{"compound": "neutral complex [MoO(H2O2)(O2)2(H2O)] in water", "system": "roughly pentagonal bipyramidal, singlet, ligand bound by 4 O and 1 OH, protonated at O and coordinated O; ligand, in any protonation state: peroxide", "method": "B3LYP-D4/C-PCM with 12 explicit outer waters", "mean coordination bond length ⟨Mo–O_lig⟩ [Å]": 1.939, "mean bond length from Mo to the ligand's OH [Å]": 2.485, "Mo–oxo bond length (avg.) [Å]": 1.681, "d_avg(Mo–OH₂) [Å]": 2.099, "hydrogen-bond number N_HB (donor: solute, acceptor: outer waters)": 3, "number of hydrogen bonds donated to the solute by outer-shell water molecules": 5}
{"compound": "a (001) superlattice of perovskite SrTiO3 and LaAlO3", "system": "2 and 2 cation planes in turn, stress-free, space group P4bm", "method": "r2SCAN+rVV10", "remark": "not checked against measurements", "effective coordination number of La": 11.1, "max. La displacement from ideal site [Å]": 0.17, "average bond length d_av of Ti [Å]": 1.934, "minimum Ti bond distance d_min [Å]": 1.852, "effective coordination number of Ti": 5.7, "max. Ti displacement from ideal site [Å]": 0.17}
{"compound": "*HCN → *CN + *H on the Al/Co-terminated CoAl(110) facet", "method": "r2SCAN+rVV10//rev-vdW-DF2", "remark": "the same calculation in rev-vdW-DF2 missed its lab check; the slab's lower magnetic state isn't used", "forward activation barrier from the adsorbed reactant [eV]": 1.04, "E_TS − E(gas-phase reactant) [eV]": -1.63}
{"compound": "GaN", "system": "V_Ga, charge 0, spin 3/2, about C3v symmetry, nucleus: Ga with 4 N at 1.94 to 1.96 Å, 4.93 Å from the atom with the most spin", "method": "hybrid DFT (HSE06)", "remark": "the isotropic part lacks core polarization", "principal value of A(⁶⁹Ga) closest to zero [MHz]": -2.83, "⁶⁹Ga A-tensor eigenvalue of intermediate magnitude [MHz]": -2.83, "principal value of A(⁶⁹Ga) with the greatest magnitude [MHz]": -3.00}
{"compound": "gaseous YO", "system": "name: yttrium monoxide", "method": "binary-encounter-Bethe (BEB) theory on Hartree-Fock orbitals with an ωB97M-V threshold", "remark": "not checked against measurements; Hartree-Fock's electronic state may differ from DFT's", "electron collisional ionisation rate coefficient in a Maxwellian plasma with kT_e = 2 eV [m³/s]": 2e-15, "electron collisional ionisation rate coefficient in a Maxwellian plasma with kT_e = 3 eV [m³/s]": 7.8e-15, "electron collisional ionisation rate coefficient in a Maxwellian plasma with kT_e = 5 eV [m³/s]": 2.6e-14, "electron collisional ionisation rate coefficient in a Maxwellian plasma with kT_e = 10 eV [m³/s]": 8.1e-14}
{"compound": "gaseous CH3CN", "system": "N2 bath gas at 100 Pa, reactant at 10 Pa", "method": "unimolecular rate theory on ωB97M(2)//PBE0-D3(BJ)", "remark": "the same calculation in ωB97M-V missed its lab check on main-group rates; faster routes may be missing", "log k upper limit (base 10, k in s⁻¹) for total one-step unimolecular decomposition at 100 °C": -41.0, "log k upper limit (base 10, k in s⁻¹) for total one-step unimolecular decomposition at 200 °C": -29.2, "log k upper limit (base 10, k in s⁻¹) for total one-step unimolecular decomposition at 300 °C": -21.6, "log k upper limit (base 10, k in s⁻¹) for total one-step unimolecular decomposition at 400 °C": -16.3}
{"compound": "gas-phase DEA channel ZrF4(py) + e⁻ → ZrF4⁻ + py", "system": "py: pyridine", "method": "ωB97M-V//ωB97X-D3(BJ)", "remark": "not checked against measurements", "minimum energy thermochemically required for the reaction at 0 K [eV]": 0.51}
{"compound": "NH2/W(110) adsorption system", "method": "rev-vdW-DF2", "net charge of the adsorbed species by Bader analysis [e]": -0.51, "adsorbate-induced work function change, one adsorbate per 1.14 nm² [eV]": -0.36, "ω_max of the adsorbate (harmonic) [cm-1]": 3404}
{"compound": "HMe-amd adsorbed on Si-terminated CoSi2(111)", "system": "HMe-amd: N,N'-dimethylacetamidine", "method": "detailed balance with unit sticking on rev-vdW-DF2", "remark": "this method missed its lab check on binding energies", "log10(k_des/s⁻¹) at 200 °C": 2.6, "log10(k_des/s⁻¹) at 300 °C": 5.2, "log10(k_des/s⁻¹) at 400 °C": 7.0}
{"compound": "CHCHCHCHCH* ⟶ CHCHCCHCH* + H* at the Ni-terminated (100) facet of δ-phase Ni2Si (lattice constants b < a < c)", "method": "harmonic transition-state theory on RPBE//rev-vdW-DF2", "log10 of the forward rate coefficient in s⁻¹ at 200 °C": 5.5, "log10 of the forward rate coefficient in s⁻¹ at 300 °C": 6.8, "log10 of the forward rate coefficient in s⁻¹ at 400 °C": 7.8, "log10 k_b (s⁻¹ per site, unit coverages) at 300 °C": 5.5}
{"compound": "gas-phase dissociative electron attachment e⁻ + SiCl3(NHMe) → SiCl3⁻ + NHMe", "method": "CCSD(T)//ωB97X-D3(BJ)", "remark": "not checked against measurements", "minimum energy thermochemically required for the reaction at 0 K [eV]": 1.59}
{"compound": "ligand substitution [Sc(HO2)2(H2O)4]⁺ + HO2⁻ → [Sc(HO2)3(H2O)3] + H2O in aqueous solution", "system": "ligand, in any protonation state: peroxide", "method": "ωB97M-V/SMD//B3LYP-D4 with 12 explicit outer waters plus a DLPNO-CCSD(T) correction found without them", "remark": "the same calculation in ωB97M-V/SMD missed its lab check; the method's mean absolute error on like measurements is 2.3 log units", "log10 K_assoc at T = 25 °C": 3.8}
{"compound": "electron-induced heterolytic cleavage NH2I → NHI⁺ + H⁻ in the gas phase", "method": "CCSD(T)//ωB97X-D3(BJ)", "remark": "not checked against measurements; a ground state's spin is unsure", "minimum energy thermochemically required for the reaction at 0 K [eV]": 12.85}
{"compound": "gas-phase reaction SiBr3I → SiBr3 + I", "method": "a collision-limit estimate on CCSD(T)//PBE0-D3(BJ) with Lindemann falloff", "remark": "not checked against measurements", "log10 of the upper limit to the rate constant in s⁻¹ at 300 °C in 100 Pa of N2": -10.5}
{"compound": "amorphous InGaZnO4 of low density (4.75 g/cm³)", "system": "Zn atom (bonded to 4 O; 3.98 Å from the defect) at an O vacancy (charge 0; the missing O was bonded to 1 In, 1 Ga and 1 Zn; nearest metals In at 1.6 Å, Ga at 1.7 Å, Zn at 1.8 Å, In at 3.7 Å and Zn at 4.0 Å)", "method": "LAK on r2SCAN geometries", "remark": "such values missed their lab check; a learned potential made the glass", "⁶⁷Zn NQCC (C_Q) [MHz]": 15.7}
{"compound": "non-crystalline In–Ga–Zn oxide with [In]:[Ga]:[Zn] = 2:1:2", "system": "O atom (bonded to 2 In, 1 Ga and 1 Zn; 3.05 Å from the defect) at an O vacancy holding two H (charge 0; as two H on metals; the missing O was bonded to 3 In and 1 Ga; nearest metals Ga at 1.9 Å, In at 2.3 Å, In at 2.6 Å, In at 2.6 Å and Ga at 3.3 Å)", "method": "HSE06 on r2SCAN geometries", "remark": "such values missed their lab check; a learned potential made the glass", "nuclear quadrupole coupling constant C_Q of ¹⁷O [MHz]": -2.97}
{"compound": "gas-phase reaction ReBr(CO)5 → ReBr(CO)4 + CO", "method": "a collision-limit estimate on r2SCAN-D4//PBE0-D3(BJ)", "remark": "not checked against measurements", "upper bound on log10(k∞/s⁻¹) at 200 °C": 3.3, "upper bound on log10(k∞/s⁻¹) at 300 °C": 5.9, "upper bound on log10(k∞/s⁻¹) at 400 °C": 7.8}
{"compound": "amorphous oxide of In and Zn in the atomic ratio 1:1", "system": "In atom (bonded to 5 O; 3.82 Å from the defect) at an O vacancy (charge 0; the missing O was bonded to 2 In and 3 Zn; nearest metals Zn at 1.7 Å, In at 2.0 Å, Zn at 2.2 Å, Zn at 2.6 Å and In at 2.6 Å)", "method": "DFT (r2SCAN)", "remark": "not checked against measurements; a learned potential made the glass; with the core hole its sign may differ", "In 1s BE shift (initial state only) vs. mean In BE of the defect-free film [eV]": 0.32, "initial-state In 1s core-level binding energy shift relative to the same atom in the defect-free structure [eV]": 0.01}
{"compound": "AlN", "system": "(N_i + H_i) complex, charge -1, spin 1/2, about Cs symmetry, nucleus: Al with 4 N at 1.78 to 1.89 Å, 3.33 Å from the atom with the most spin", "method": "r2SCAN on HSE06 geometries", "remark": "this charge is never the stable one", "²⁷Al C_Q [MHz]": 7.57, "spin-up minus spin-down electron count in the atom's Voronoi cell [electrons]": 0.004}
{"compound": "WSi2", "space_group": "I4/mmm", "system": "Mg_W", "method": "DFT (r2SCAN)", "remark": "not checked against measurements; may not be converged with the cell's size", "solution energy of Mg relative to bulk Mg and bulk W [eV]": 3.13}
{"compound": "an isolated pair of neutral Se and Hg atoms", "system": "lowest electronic state found, head-on collision, by centre-of-mass energy", "method": "scalar-relativistic Hartree-Fock", "remark": "not checked against measurements", "classical turning point at 1000 eV [Å]": 0.698, "classical turning point at 3000 eV [Å]": 0.512}
{"compound": "amorphous oxide of In and Zn in the atomic ratio 5:1", "system": "In atom (bonded to 5 O; 3.69 Å from the defect) at an O vacancy (charge +2; the missing O was bonded to 1 In and 2 Zn; nearest metals In at 2.4 Å, Zn at 2.4 Å, Zn at 2.7 Å, In at 3.6 Å and In at 3.7 Å)", "method": "HSE06 on r2SCAN geometries", "remark": "such values missed their lab check, which had only other elements; a learned potential made the glass", "C_Q (e²qQ/h) of ¹¹⁵In [MHz]": 189}
{"compound": "the transition state of the gas-phase protolysis Ir(C2H4)2Cp + HCOOH → Ir(C2H4)2(HCOO) + CpH", "system": "singlet path", "method": "ωB97X-D3(BJ)", "length of the developing hydrogen–carbon bond [Å]": 1.43, "Mayer bond order (MBO) of the H–C bond being formed": 0.46}
{"compound": "clean Cu(111)", "system": "ordered monolayer of the amine C4H11N (R-NH2 → RNH2*, R = butyl), grafting density 5.21 molecules/nm², 2 per simulation cell", "method": "optB88-vdW on rev-vdW-DF2 geometries", "remark": "not checked against measurements; not every molecule is bonded to the surface", "average reaction energy per adsorbate (uncoated surface and gas as reference, negative = favourable) [eV]": -1.01}
{"compound": "Si2N2O", "space_group": "Cmc21", "system": "V_O, charge 0, atom: N with 3 Si at 1.73 to 1.76 Å, 2.5 Å from the defect", "method": "HSE06 ΔSCF on r2SCAN geometries", "remark": "such values missed their lab check", "N 1s core-level binding energy shift from the defect-free crystal [eV]": -0.04}
{"compound": "aqueous cleavage of the Si-N bond of Si(SiH3)(NH2)2-NHSiH3 (a cluster model of silicon-rich nitride) by H3PO4", "system": "3 extra explicit H2O, [etchant] = 1 M, associative pathway", "method": "ωB97M-V/SMD//B3LYP-D4", "remark": "this method missed its lab check", "relative Gibbs energy of the pre-reactive complex (25 °C, separated reactants as zero) [kJ/mol]": -0.8, "Gibbs free energy of the first intermediate (adduct) relative to the separated reactants at 25 °C [kJ/mol]": -58.9, "G(TS2, 2 H transfers) − G(separated reactants) at 25 °C [kJ/mol]": -17.4, "Gibbs free energy of the second intermediate (adduct) relative to the separated reactants at 25 °C [kJ/mol]": -34.1, "TS3 Gibbs energy vs. free reactants (3 H transfers, 25 °C) [kJ/mol]": 9.1, "Gibbs energy of the third reaction intermediate (adduct) minus the summed Gibbs energies of the individual reactants at 25 °C [kJ/mol]": -36.6}
{"compound": "dissociation of adsorbed SiClI3 into adsorbed SiClI2 and I on Si/Ti-terminated C54 TiSi2(131) (a < b < c setting)", "method": "r2SCAN+rVV10//rev-vdW-DF2", "remark": "the same calculation in rev-vdW-DF2 missed its lab check; it probably has a faster way to split; no saddle, as the path falls straight to the products; a reactant or product has no intact minimum", "highest energy on the proposed pathway, relative to the vapor-phase reactant [eV]": -2.73}
{"compound": "gas-phase reaction AlCl2(NH2) → AlCl(NH2) + Cl", "method": "a collision-limit estimate on ωB97M(2)//PBE0-D3(BJ)", "remark": "not checked against measurements", "upper bound on log10(k∞/s⁻¹) at 200 °C": -37.3, "upper bound on log10(k∞/s⁻¹) at 300 °C": -27.8, "upper bound on log10(k∞/s⁻¹) at 400 °C": -21.2}
{"compound": "Pb2ZrTiO6", "space_group": "R3m", "system": "interstitial Al, with the pure elements as reservoirs", "method": "rev-vdW-DF2 with HSE06 band edges", "remark": "a lower state may be missing; not checked against measurements", "formation energy for E_F in the middle of the band gap [eV]": -2.02, "defect charge state q (E_F at midgap) [e]": 3}
{"compound": "NbC", "space_group": "Fm-3m", "system": "W migration by the interstitial mechanism", "method": "optB86b-vdW on r2SCAN geometries", "remark": "not checked against measurements", "3D migration barrier [eV]": 0.35, "highest saddle-point energy along the W diffusion path relative to bulk W [eV]": 10.52}
{"compound": "clean Ge(001)-2×1", "system": "neutral B atom on Ge's site, 1.28 nm² cell", "method": "RPBE//r2SCAN+rVV10", "remark": "r2SCAN+rVV10 missed its lab check; includes a rearrangement of the surface", "segregation energy from the ninth to the second atomic layer, negative if favourable [eV]": 0.29}
{"compound": "SiCl adsorbed on Mo(110)", "system": "supercell area of 1.12 nm²", "method": "r2SCAN+rVV10//rev-vdW-DF2", "remark": "lies above a mixture of thinner and denser layers in rev-vdW-DF2", "mean energy of formation per adspecies at a surface density of 11.6 nm⁻², relative to SiH4(g), HCl(g) and H2(g) [eV]": -1.82}